* NEt3 adsorbed on amorphous SiO2 with 4.1 OH per nm², coverage 0.69 per nm², intact: r2SCAN+rVV10 (remark: one small patch, and a learned potential made the glass; the surface is metastable, as it has a lower form; at best metastable, as a reacted form is lower in r2SCAN+rVV10) smallest H-acceptor separation among surface-donated O-H···N hydrogen bonds 1.54 angstrom, largest Δd(C-N) on adsorption 0.017 angstrom, largest Δd(C-H) on adsorption -0.014 angstrom